Simulation summary

compound & space group & case & theory & computed band gap E$_g$ [eV] & lab value \\
\hline
KInS & Cmcm & (001) surface plane, film thickness 6.0 Å & HSE06 hybrid DFT & 2.10 & - \\
NaLi$_2$WO$_3$F$_3$ & R3 & - & DFT (PBEsol) & 4.64 & - \\
AgInBi & F$\bar{4}$3m & - & r2SCAN-L & 0.00 & - \\
KBiSSe & R3m & (11-20) surface, 6.2 Å film & HSE06 hybrid DFT & 1.83 & - \\
La$_2$Y$_3$Pd$_2$ & P$\bar{1}$ & - & r2SCAN meta-GGA & 0.00 & - \\
OsAl & - & (110) film, about 11 Å thick, with Ru for the outermost Os & PBEsol+SOC & 0.00 & - \\
Pd8As2P & C2/m & - & HSE06 hybrid DFT & 0.00 & - \\
La$_2$STe$_2$ & Cmc2$_1$ & - & vdW-DF3-opt1 & 1.22 & - \\
orthorhombic silver indium selenide & - & (010) surface plane, film thickness 4.3 Å & HSEsol & 2.50 & bulk AgInSe2 (chalcopyrite, I-42d): band gap = 1.24 eV (300 K) \\
V$_2$W & P$\bar{3}$m1 & (10$\bar{1}$0) surface plane, film thickness 7.3 Å & HSEsol & 0.00 & - \\
PtInF$_6$ & C2/m & ultrathin sheet, number of layers: 1 & HSE06+D3(BJ) & 0.00 & - \\
Mo2OsTe4 & P-1 & - & mBEEF & 0.42 & - \\
Ni$_3$Au$_2$CuSn$_6$ & P$\bar{3}$m1 & - & r2SCAN meta-GGA & 0.00 & - \\
MgPdGa & P$\bar{6}$2m & (10$\bar{1}$0) surface plane, film thickness 14.9 Å & r2SCAN meta-GGA & 0.00 & - \\
MgZrPd2 & - & (110) film, about 9 Å thick & optB86b-vdW & 0.00 & - \\
NiPd$_3$Cu$_2$Sn$_2$ & Pmmm & - & HSEsol+SOC & 0.00 & - \\
GaAl$_4$P$_2$As$_3$ & Imm2 & - & HSE06 hybrid DFT & 2.09 & - \\
CrCo2Ge & Fm-3m & (110) surface, 6.0 Å film & WC & 0.00 & - \\
Ti$_4$Pd$_4$Zn & I4/mmm & (001) surface plane, film thickness 7.6 Å & HSE06 hybrid DFT & 0.00 & - \\
MnPd$_2$Ga & - & thin (100)-oriented layer, approximately 8 Å in thickness, {110}-oriented in the parent tetragonal frame, indium in place of the outermost gallium & HSE06 hybrid DFT & 0.00 & - \\
TiRuFeAl & F$\bar{4}$3m & (110) surface plane, film thickness 8.4 Å & BEEF-vdW & 0.00 & - \\
NiCu$_3$ & - & thin (001)-oriented layer, ~13 Å thick ({10-10} of the parent hexagonal lattice), outermost Cu replaced by Ag & HSE06 hybrid DFT & 0.00 & - \\
LuTeH & P$\bar{6}$m2 & - & HSE06 hybrid DFT & 2.10 & - \\
NaGaO2 & I-42d & (110) surface, 3.7 Å film & DFT-LDA & 3.24 & - \\
Sr$_3$Ca$_5$ & R$\bar{3}$m & (11$\bar{2}$0) surface plane, film thickness 8.0 Å & HSE06 hybrid DFT & 0.00 & - \\
PtNi$_2$Cu$_3$ & P$\bar{6}$m2 & - & HISS & 0.00 & - \\
antifluorite Li2Te & Fm-3m & - & GW (G0W0 from PBE) & 3.58 & - \\
HgZn$_2$S$_3$ & Cmc2$_1$ & (010) surface plane, film thickness 10.2 Å & HSE12 & 2.36 & - \\
Cd$_3$Zn$_5$O$_8$ & Pm & - & HSE06 hybrid DFT & 1.42 & - \\
Au$_2$ZnAl$_2$ & Pmmn & - & r2SCAN-L & 0.00 & - \\
Li$_2$HgSiSe$_4$ & I$\bar{4}$2m & (100) surface plane, film thickness 5.7 Å & HSE06 hybrid DFT & 2.13 & - \\
AgCuAl$_2$Te$_4$ & I$\bar{4}$2m & (100) surface plane, film thickness 12.1 Å & HSEsol & 1.34 & - \\